At the HSE06+D3 level, C4H6N2Se4 (P-1) (at 1 GPa) shows a theoretical band gap of 1.39 eV.

According to HSE06, Ti4CoCu8Al3 (P4/mmm) (+1.6% biaxial strain in the (001) plane, other dimensions held) (remark: doubtful: the cells may be in different spin or electronic states, so their differences needn't come from the stated change) has a density of states within about 0.4 eV of the Fermi level of 0.399 states/eV per atom, a spin polarisation near the Fermi level of 8.36 % and a largest spin moment on one atom of 2.270 μB.

At the PBEsol level, In4Al3P4As3 (R3m) (at 0.5 GPa) shows a hole mass (harmonic mean over directions) of 0.216 m_e.

According to rigid-ion Morse (force field), Zn5MgO6 (C222, No. 21) (-1.6% biaxial strain in the (010) plane) has a volume of 11.6 Å³ per atom.

At the PBEsol level, Ag3TeO3F3 (R3) shows a volume of 14.2 Å³ per atom.

According to r²SCAN+SOC, NaPdSb (P63/mmc) has a volume of 19.8 Å³ per atom.

At the PBEsol level, H8N2ClF (F-43m, No. 216) (at 2.5 GPa) shows a volume of 7.1 Å³ per atom.

At the MACE-MPA-0 (machine-learned potential) level, AuAgMg2O4 (Cmmm, No. 65) shows a formation energy of -1.45 eV per atom.

At the r²SCAN+SOC level, AuBi (P63/mmc) (remark: doubtful) shows a mean Fermi velocity of 6.932 10⁵ m/s.

According to EV93, FePd4Ni4 (C2/m) (+2% biaxial strain in the (100) plane) has a magnetic moment of 0.81 μB per atom.

According to r2SCAN, Ta2PdNi3Al2 (P3m1) has a formation energy of -0.46 eV per atom.

According to PBEsol, RhAgCs2Cl6 (Fm-3m, No. 225) has a volume of 25.1 Å³ per atom.

At the r2SCAN level, Cu4CoNb (F-43m, No. 216) (+3% biaxial strain in the (001) plane, other dimensions held) (remark: doubtful: the average over energy may be far from the value at the Fermi level itself, and can even change the other way) shows a density of states within about 0.2 eV of the Fermi level of 0.385 states/eV per atom.

At the PBEsol level, InB2P2Sb (P3m1) shows a volume of 17.9 Å³ per atom.

At the rev-vdW-DF2 level, VZr2S2Se4 (P3m1, No. 156) shows a density of states within about 0.2 eV of the Fermi level of 0.313 states/eV per atom, a spin polarisation near the Fermi level of 64.69 % and a largest spin moment on one atom of 1.232 μB.

At the rVV10 level, ZrTeFI (R3m) (R3m order with 40% unlike pairs) shows a volume of 25.7 Å³ per atom.

At the PBEsol+D3(BJ) level, C20H20AsF6O4S12 (P-1) (at 3 GPa) shows a density of states within about 0.4 eV of the Fermi level of 0.066 states/eV per atom.

At the r2SCAN level, Cr3Ge (Fm-3m, No. 225) (-0.5% biaxial strain in the (111) plane) shows a volume of 13.1 Å³ per atom.

At the MACE-MPA-0 (machine-learned potential) level, Mn2Fe3GaS8 (R-3m) shows a volume of 16.9 Å³ per atom.

At the TM level, HgPdY (P-62m, No. 189) shows a density of states within about 0.2 eV of the Fermi level of 0.706 states/eV per atom.

According to HSE06+D3(BJ), C4H2N2O4 (P21/c, No. 14) has a theoretical smallest direct gap of 3.862 eV.

According to HSE06, SnSr4S5 (I4/m, No. 87) has a density of 3.864 g/cm³, a mean distance to the nearest neighbour of 2.987 Å, a lattice constant a of 9.499 Å, a lattice constant c of 5.996 Å and a mean distance from the Sn site to its 6 nearest neighbours of 2.986 Å.

At the LDA level, C16H24Br4CuN2 (C2, No. 5) shows a largest spin moment on one atom of 0.412 μB.

According to HSE06, ZrIn4Te4 (P-1, No. 2) (+2% uniaxial strain along [001]) has a theoretical band gap of 0.00 eV.

According to SCAN, ordered Ta0.5Nb0.5W2Mo (P-4m2, No. 115) (remark: doubtful: it includes the strain energy of another functional's geometry) has a formation energy of -0.08 eV per atom.

According to MACE-MPA-0 (machine-learned potential), Ge2Si (I4/mcm, No. 140) has a volume of 18.3 Å³ per atom.

At the PBEsol level, PbHfSc (P4/nmm, No. 129) shows a density of states within about 0.2 eV of the Fermi level of 0.642 states/eV per atom.

According to LDA, W3Se4STe (Cm, No. 8) (at 4 GPa) has a theoretical smallest direct gap of 1.396 eV.

At the r2SCAN level, Sc2IrCrO8 (Cmmm) shows a magnetic moment of 0.25 μB per atom.

At the r2SCAN level, Ca3GeO5 (P-43m) (-0.5% biaxial strain in the (001) plane) shows an energy relative to the unstrained cell of 0.272 meV/atom and a mean in-plane stress, positive in tension of -0.475 GPa.

According to rev-vdW-DF2, Ta2WS4Se2 (P-6m2, No. 187) (-1.5% biaxial strain in the (0001) plane) has a volume of 19.7 Å³ per atom.

At the optB88-vdW level, Ca2N (R-3m, No. 166) shows a density of states within about 0.2 eV of the Fermi level of 0.299 states/eV per atom and a mean Fermi velocity of 4.609 10⁵ m/s.